DFT results

Within PET-OMat-S (machine-learned potential), Ga4P2AsSb [No. 156] (under uniaxial strain of +2% in the [1-100] direction) is found to have a volume of 24.0 Å3/atom.

Within PET-MAD-S 1.6 (machine-learned potential), Si2CGe [No. 115] (pressurized to 7.5 GPa) is found to have a volume of 14.2 Å3/atom.